First-principles data

Crystal & Symmetry & System & Theory & Electron affinity [eV] \\
\hline
monoclinic antimony trisulfide & C2/m & 2D form, 1 layer & HSE06@PBE & 4.51 \\
indium arsenide & - & film with its surfaces parallel to the (110) planes, about 13 Å thick, with P for the outermost As & PBE & 4.49 \\
(001) cubic rubidium borohydride surface & F-43m & 7.0 Å film & HSE06 & 0.83 \\
monoclinic Mo$_2$S$_3$Se & C2/m & 2D form, 2 layers & LDA & 4.27 \\